Calculated properties

1. OH-terminated amorphous SiO2 (4.1 OH nm⁻²), reaction O-Si(NCO)3* + H2O → O-Si(NCO)2(OH)* + HNCO (co-reactant's ligand exchange; following O-H* + Si(NCO)4 → O-Si(NCO)3* + HNCO; the grafted Si is bonded to one O of the surface), 1.45 nm² cell: RPBE//r2SCAN+rVV10 (remark: not checked against measurements; one patch of a glass that a learned potential made) pre-reaction adsorption energy (negative = energetically favorable) -0.15 eV, reaction energy with reactants and products at infinite separation -0.44 eV, reaction energy ΔEr before product desorption, referenced to the separated reactants -0.65 eV, gaseous product desorption energy 0.22 eV